Calculated properties

Mo2N3 (space group Cm) by r²SCAN+SOC (remark: doubtful: it includes the strain energy of another functional's geometry) => E_form -0.5 eV per atom
monoclinic Fe5Pd (space group P2/m) by TM => near-Fermi-level density of states (DOS, window half-width ≈ 0.4 eV) 0.778 states/eV per atom, spin polarization near the Fermi level -50.99 %, max. atomic spin moment m_s 2.905 μB
monoclinic Sn5Ge3Si4 (space group Pm), P substitutional on Si (next to 2 Ge and 2 Si), 1 in 8 by v2-sregTM => near-Fermi-level density of states (DOS, window half-width ≈ 0.4 eV) 0.168 states/eV per atom
SrHgAs2O7 (space group P-1), Ag substituting for Hg, 1 in 4 by r²SCANh => theoretical energy of the lowest unoccupied state relative to the highest occupied state 1.769 eV, total spin magnetic moment of the cell 1 μB, max. atomic spin moment m_s 0.526 μB
CsSr2Nb3O10 (space group P4/mmm), neutral O vacancy (5-fold site), 32-atom cell by r2SCAN meta-GGA => mean outward displacement of first-shell atoms from the defect site 0.457 Å, largest displacement of a host atom 0.457 Å
rhombohedral KPF6 (potassium hexafluorophosphate) (space group R-3), (11-20)-oriented surface, 7.3 Å film by HSE06 hybrid DFT (remark: doubtful) => E_surf 0.1 J/m2
Nb5Ru3 (space group P4/mmm), neutral Nb vacancy (site 3 of 3), 32-atom cell by r2SCAN meta-GGA => near-Fermi-level density of states (DOS, window half-width ≈ 0.4 eV) 0.954 states/eV per atom
Na4CdAs2 (space group R-3m), (11-20) surface, 7.7 Å film by HISS => E_vac − E_CBM 3.1 eV
rhombohedral Ta5Mo2 (space group R-3m), Zr substitutional on Ta (next to 4 Mo and 10 Ta), 20% Zr by DFT (PBEsol) => near-Fermi-level density of states (DOS, window half-width ≈ 0.4 eV) 1.026 states/eV per atom
A15 V3Ge (space group Pm-3n) by LAK => near-Fermi-level density of states (DOS, window half-width ≈ 0.4 eV) 1.176 states/eV per atom
monoclinic MgBe2Se3 (space group Cc) by AM05 => theoretical widest band gap in the vicinity of the Fermi level 2.635 eV, theoretical energy of the lowest unoccupied state relative to the highest occupied state 2.635 eV
rhombohedral ScI3 (scandium iodide) (space group R-3), two-dimensional (2D) nanosheet, 4 layers by r²SCAN+D3(BJ)-ATM+SOC => cleavage energy 0.2 J/m2
trigonal ScTiSnN (space group P-3m1), neutral Sn-on-Ti antisite defect, 32-atom cell, from the pure elements by DFT (PBEsol) => E_f 4.8 eV
rhombohedral BaSr2Lu4O9 (space group R32) by SevenNet-l3i5 (machine-learned potential) => E_form -3.3 eV per atom
orthorhombic ordered In0.4Ga0.6N (space group Imm2), neutral Ga vacancy (site 2 of 2), 30-atom cell by optPBE-vdW => total spin magnetic moment of the cell 2.999 μB, max. atomic spin moment m_s 0.508 μB
orthorhombic TiMoPd6 (space group Pmm2), neutral Mo vacancy, 32-atom cell, from the pure elements by HSE06 hybrid DFT (remark: doubtful: it includes the strain energy of another functional's geometry) => E_f 1.1 eV